## wurtzite aluminum nitride, (Ti_Al–C_N) defect complex, charge -1, spin 1/2, about Cs symmetry, nucleus: Al with 3 N at 1.91 to 1.92 Å and 1 C at 1.92 Å, 3.0 Å from the atom with the most spin
PBEsol on HSE06 geometries results
remark: the isotropic part lacks core polarization
isotropic hyperfine parameter a for ²⁷Al: -4.70 MHz
axial part b of the aluminum-27 hyperfine interaction (A∥ = A_iso + 2b): 0.46 MHz

## amorphous InGaO_x (In/Ga = 1/1), O atom (neighbours Ga at 1.83 Å (which has 4 O), Ga at 1.86 Å (5 O), In at 2.16 Å (6 O)), defect-free, quenched sample 6, 1 eV broadening, energy scale calibrated to ZnO's measured peak
r²SCAN with half a core hole results
remark: not checked against measurements; a learned potential made the glass
cross section at the 1st of 2 maxima in the O K-edge NEXAFS spectrum: 0.91 Mb
O K-edge XANES peak height (absolute cross section, 2nd of 2 peaks): 1.16 Mb

## gaseous SnCl2I, name: dichloroiodotin
G0W0@ωB97X-D3(BJ)//ωB97X-D3(BJ) results
remark: not checked against measurements
vertical ionization energy from occupied level 7 (counted from the HOMO, degenerate levels as one): 12.4 eV
vertical ionization energy from occupied level 8 (counted from the HOMO, degenerate levels as one): 12.7 eV
vertical ionization energy from occupied level 9 (counted from the HOMO, degenerate levels as one): 13.1 eV
vertical ionization energy from occupied level 10 (counted from the HOMO, degenerate levels as one): 13.2 eV
vertical ionization energy from occupied level 11 (counted from the HOMO, degenerate levels as one): 13.6 eV
vertical ionization energy from occupied level 12 (counted from the HOMO, degenerate levels as one): 16.1 eV

## gaseous TaCl4(OAc), name: (acetato)tetrachlorotantalum
binary-encounter-Bethe (BEB) theory on G0W0 levels//ωB97X-D3(BJ) results
remark: not checked against measurements
⟨σ_ion v⟩ for Maxwellian electrons at kT_e = 2 eV: 3.8e-16 m³/s
⟨σ_ion v⟩ for Maxwellian electrons at kT_e = 3 eV: 3.9e-15 m³/s
⟨σ_ion v⟩ for Maxwellian electrons at kT_e = 5 eV: 2.9e-14 m³/s
⟨σ_ion v⟩ for Maxwellian electrons at kT_e = 10 eV: 1.6e-13 m³/s